Computed values

r2SCAN predicts that interstitial H in HfO2 (Pca21) (net spin 0 μB at charge +1 and 1 μB at charge 0) (remark: one charge is never the lowest (negative U); from an extrapolated curve; such values missed their lab check) has a relaxation energy (charge 0, from the geometry of charge +1) of 1.34 eV and a Huang Rhys factor (charge 0, from the geometry of charge +1) of 31.